With MACE-MPA-0 (machine-learned potential), we obtain for YInN2 [No. 123] a lowest zone-center optical phonon frequency (negative if imaginary) of 105.9 1/cm.
Calculations on TaMoS4 [No. 187] (+0.5% (0001) biaxial strain) with PBE+D3(BJ) yield an average volume per atom of 18 Å3/atom.
Calculations on RbNaAu6S4 [No. 8] with PBEsol (remark: doubtful: it includes the strain energy of another functional's geometry) yield an enthalpy of formation of -0.2 eV atom⁻¹.
With r2SCAN, we obtain for Ni6PSn2 [No. 189] a Fermi-level density of states of 0.254 states/eV per atom.
Calculations on Ti3VSi3Ge [Pm] with PET-OMat-S (machine-learned potential) yield an average volume per atom of 15 Å3/atom.
With HSE06, we obtain for a 2D sheet of moly disulfide (MoS2) a VBM depth below vacuum of 6.4 eV.
With PBEsol, we obtain for Sc3TaO7 [No. 20] (+1.6% (010) biaxial strain, out-of-plane dimension fixed) a hole effective mass m_h* harmonically averaged over directions of 1.531 mₑ, an energy relative to the unstrained structure of 6.194 meV per atom and an average in-plane stress (σ_xx + σ_yy)/2 (tensile > 0) of 5.628 GPa.
With PBE, we obtain for TiNbCN [No. 123] (same cell size and shape as ZrNbCN) a calculated band-gap energy of 0.0 eV.